DFT results

compound; symmetry; case; method; result
chalcopyrite-type ZnGeP2; -; +1.2% biaxial strain in the (001) plane; r²SCAN; "ΔE vs. the undeformed cell 2.391 meV/atom; avg. in-plane stress (+ = tension) 1.625 GPa"
graphite (C); P6_3/mmc; -1% uniaxial strain along [1-100]; r2SCAN+rVV10; "ΔE vs. the undeformed cell 2.980 meV/atom; axial stress under uniaxial loading (tensile positive) -11.04 GPa"
Ga3In2NAs4; R3m; +3% biaxial strain in the (0001) plane; r2SCAN+rVV10; "ΔE vs. the undeformed cell 18.82 meV/atom; avg. in-plane stress (+ = tension) 4.350 GPa"
MgCdZn2S4; P-42m; +1% biaxial strain in the (001) plane; LDA; "ΔE vs. the undeformed cell 0.901 meV/atom; avg. in-plane stress (+ = tension) 0.697 GPa"
α-MgCl2; -; +3.6% shear strain between [1-100] and [11-20]; r2SCAN+D4; "ΔE vs. the undeformed cell 2.606 meV/atom; stress in shear 1.040 GPa"
Al5InAs3P3; P3m1; -1% biaxial strain in the (0001) plane; r2SCAN+D3(BJ); "ΔE vs. the undeformed cell 2.584 meV/atom; avg. in-plane stress (+ = tension) -1.839 GPa"
coesite (SiO2); -; +1% biaxial strain in the (010) plane; vdW-DF3-opt1; "ΔE vs. the undeformed cell 1.554 meV/atom; avg. in-plane stress (+ = tension) 2.208 GPa"
SnSi5C6; P3m1; -0.8% biaxial strain in the (0001) plane; r²SCAN; "ΔE vs. the undeformed cell 2.546 meV/atom; avg. in-plane stress (+ = tension) -4.483 GPa"
Ge3Ga3Sb3SeS2; P31m; -1% uniaxial strain along [11-20]; r2SCAN+D3(BJ); "ΔE vs. the undeformed cell 0.692 meV/atom; axial stress under uniaxial loading (tensile positive) -0.845 GPa"
InGaZnO4; R3m; +1% biaxial strain in the (0001) plane; vdW-DF-C09; "ΔE vs. the undeformed cell 1.852 meV/atom; avg. in-plane stress (+ = tension) 2.499 GPa"
BaS2; I4/mcm; +0.5% biaxial strain in the (001) plane; vdW-DF2; "ΔE vs. the undeformed cell 0.341 meV/atom; avg. in-plane stress (+ = tension) 0.443 GPa"
Al3BN2P2; P-4m2; +2.4% biaxial strain in the (001) plane; TPSS; "ΔE vs. the undeformed cell 9.503 meV/atom; avg. in-plane stress (+ = tension) 4.803 GPa"